Simulation summary

crystal  symmetry  case  theory  remark  result
glassy InGaZnO4  -  O atom (bonded to 3 Ga; 3.19 Å from the defect) at an O vacancy (charge 0; the missing O was bonded to 2 In and 1 Zn; nearest metals Zn at 1.7 Å, In at 1.8 Å, In at 2.2 Å, Zn at 2.7 Å and Zn at 3.1 Å)  LAK on r2SCAN geometries  such values missed their lab check; a learned potential made the glass  electric quadrupole coupling constant C_Q of the O-17 nucleus 3.61 MHz
Sc2RuIn  P4/mmm  (001) top surface, current along [100], single crystal with fully diffuse surfaces  r2SCAN + a Boltzmann size-effect model  not checked against measurements; its bulk resistivity comes from a calculation that missed its lab check  resistivity at 295 K for a film thickness of 5 nm 27.4 μΩ·cm; resistivity at 295 K for a film thickness of 10 nm 23.2 μΩ·cm; resistivity at 295 K for a film thickness of 20 nm 20.7 μΩ·cm